Q: What does PBEsol give for neutral antisite Cu on the Sn sublattice (Cu_Sn) in CuSn2GaO4 (space group C2/m) (32-atom cell) (remark: doubtful: the moment doesn't fit the electron count, so bands are partly filled on this k-mesh)?
A: The total spin moment ms of the cell is 0.709 Bohr magnetons and the highest spin moment of any atom is 0.371 Bohr magnetons.

Q: What does LDA+U give for the neutral Te self-interstitial (Te_i) in Ag2Te3Mo3O16 (space group C2) (24-atom cell) (remark: doubtful: a missing or small moment may come from starting with too little spin, or none)?
A: The total spin moment ms of the cell is 0.000 Bohr magnetons and the highest spin moment of any atom is 0.000 Bohr magnetons.

Q: What does rev-vdW-DF2 give for a Br-for-O substitution (Br_O) in cubic perovskite BaZrO3 (1 in 24) (remark: doubtful)?
A: The total spin moment ms of the cell is 0.028 Bohr magnetons and the highest spin moment of any atom is 0.005 Bohr magnetons.

Q: What does PBEsol+SOC give for P substituting for S (5-fold site) in RbAlS2 (space group Ama2) (1 in 16)?
A: The total spin moment ms of the cell is 1.006 Bohr magnetons, the highest spin moment of any atom is 0.304 Bohr magnetons and the maximum on-site orbital magnetic moment (absolute value) is 0.003 Bohr magnetons.

Q: What does MGGAC give for a Bi-for-Se substitution (Bi_Se) (site 2 of 3) in WMo2S3Se3 (space group P3m1) (1 in 12) (remark: doubtful)?
A: The total spin moment ms of the cell is 1.012 Bohr magnetons.

Q: What does r2SCAN give for a neutral Pb-on-Te antisite (site 1 of 2) in Pb3SSeTe (space group P3m1) (36-atom cell)?
A: The total spin moment ms of the cell is 2 Bohr magnetons.

Task: estimate the PBEsol result for a Ni-for-Fe substitution (Ni_Fe) in HfCrFeAl (space group F-43m) (1 in 8) (remark: doubtful: the moment doesn't fit the electron count, so bands are partly filled on this k-mesh).
Answer: total spin moment ms of the cell 23.48 Bohr magnetons and highest spin moment of any atom 2.541 Bohr magnetons

Q: What does r2SCAN give for an As-for-O substitution (As_O) (3-fold site) in m-HfO2 (1 in 16)?
A: The total spin moment ms of the cell is 1 Bohr magnetons and the highest spin moment of any atom is 0.415 Bohr magnetons.

Q: What does PBEsol give for a P-for-O substitution (P_O) (site 2 of 3) in CsLi2H3O3 (space group P2_1/m) (8.33% P)?
A: The total spin moment ms of the cell is 1 Bohr magnetons and the highest spin moment of any atom is 0.113 Bohr magnetons.

Q: What does PBEsol give for a neutral missing O atom (v_O) (1-fold site) in KPuCO5 (space group P6_3/mmc) (48-atom cell)?
A: The total spin moment ms of the cell is 20 Bohr magnetons.

Task: estimate the r2SCAN+rVV10 result for a Zn-for-Tl substitution (Zn_Tl) in NaSr2TlCl6 (space group R3) (1 in 4).
Answer: total spin moment ms of the cell 1 Bohr magnetons and highest spin moment of any atom 0.408 Bohr magnetons

Task: estimate the r2SCAN+rVV10 result for a neutral interstitial H atom (H_i) in Cu3P2O8 (space group R3) (26-atom cell) (remark: not the ground state).
Answer: total spin moment ms of the cell 5 Bohr magnetons and highest spin moment of any atom 0.640 Bohr magnetons

Q: What does TM give for a Ti-for-Ta substitution (Ti_Ta) (5-fold site) in KTaO3 (space group C2/m) (12.5% Ti)?
A: The total spin moment ms of the cell is 1 Bohr magnetons and the highest spin moment of any atom is 0.213 Bohr magnetons.

Task: estimate the PBEsol result for a Ta-for-Pu substitution (Ta_Pu) in SrPuO4 (space group R-3m) (14.3% Ta).
Answer: total spin moment ms of the cell 11 Bohr magnetons and highest spin moment of any atom 2.114 Bohr magnetons

Q: What does HSE12 give for the neutral vanadium self-interstitial in VSn2Pt2Se10 (space group P-3m1) (45-atom cell)?
A: The total spin moment ms of the cell is 8.035 Bohr magnetons and the highest spin moment of any atom is 2.180 Bohr magnetons.

Task: estimate the AM05 result for a neutral missing Np atom (v_Np) in NpAs2 (space group P4/nmm) (24-atom cell) (remark: doubtful).
Answer: total spin moment ms of the cell 18.61 Bohr magnetons